Crystal & Symmetry & Case & Functional & Result \\
\hline
polar orthorhombic HfO₂ & Pca2₁, no. 29 & Ti-Y pair (TiHf–YHf) & PBE0 & E_bind ((Ti_Hf–Y_Hf) (q = 0) formed from Ti_Hf (q = 0) + Y_Hf (q = 0), > 0 is attractive) 0.29 eV; E_bind ((Ti_Hf–Y_Hf) (q = -1) formed from Ti_Hf (q = 0) + Y_Hf (q = -1), > 0 is attractive) 0.15 eV; E_bind ((Ti_Hf–Y_Hf) (q = -2) formed from Ti_Hf (q = -1) + Y_Hf (q = -1), > 0 is attractive) -0.10 eV; E_bind ((Ti_Hf–Y_Hf) (q = -3) formed from Ti_Hf (q = -2) + Y_Hf (q = -1), > 0 is attractive) -0.31 eV \\
low quartz (SiO₂) & - & C-F pair (CSi–FO) & PBE0 & E_bind ((C_Si–F_O) (q = +1) formed from C_Si (q = 0) + F_O (q = +1), > 0 is attractive) 2.11 eV; E_bind ((C_Si–F_O) (q = -1) formed from C_Si (q = 0) + F_O (q = -1), > 0 is attractive) 0.93 eV \\